Calculated properties

Compound & Symmetry & Theory & Remark & Calculated E_onset − E_g [eV] & Threshold energy for direct absorption of 10 per micrometer [eV] & 589 nm absorption coefficient due to k-conserving transitions [per μm] & Photovoltaic efficiency limit of a 0.5 μm film from direct optical transitions [%] \\
\hline
Na3Fe2S4 & Pnma & r²SCAN shifted to the HSE06 gap & - & 0.12 & 2.89 & 0.00 & 7.6 \\
cadmium phosphorus triselenide & R-3 & r²SCAN+rVV10 shifted to the HSE06 gap & - & 0.62 & 3.18 & 0.00 & 7.0 \\
Ag5F2O4V & Amm2 & r²SCAN shifted to the HSE06 gap & - & 0.86 & 3.29 & 0.00 & 4.9 \\
Li3CoMnO6 & C2 & r²SCAN+U shifted to the HSE06 gap & - & 0.05 & 2.04 & 12 & 25.9 \\
Ca3CuIrO6 & C2/c & r²SCAN shifted to the HSE06 gap & - & 0.02 & 1.75 & 25 & 29.9 \\
RbCuZnF6 & Imma & r²SCAN shifted to the HSE06 gap & - & 0.14 & 3.11 & 0.00 & 7.3 \\
CsLaSe4 & P4/nbm & r²SCAN+rVV10 shifted to the HSE06 gap & - & 0.79 & 2.84 & 0.00 & 9.1 \\
Cl2CsF2K & I4mm & r²SCAN shifted to the HSE06 gap & - & 0.11 & 4.90 & 0.00 & 0.0 \\
Cs3Ga4In5 & I-4m2 & r²SCAN shifted to the HSE06 gap & - & 0.20 & 0.95 & 70 & 12.0 \\
As3Ca3Dy & Cc & r²SCAN+rVV10 shifted to the HSE06 gap & 4f levels left out & 0.25 & 2.07 & 12 & 23.9 \\
Cr3O16RuSr8 & I422 & r²SCAN+U shifted to the HSE06 gap & - & 0.19 & 2.43 & 2.0 & 16.7 \\
Ag2Cs2SnTe4 & Fmm2 & r²SCAN+rVV10 shifted to the HSE06 gap & - & 0.46 & 2.04 & 17 & 21.8 \\